TASK run on tetragonal SrBe2N2 (100) surface in I4/mcm, d_slab = 8.4 Å finished: ionization energy = 4.44 eV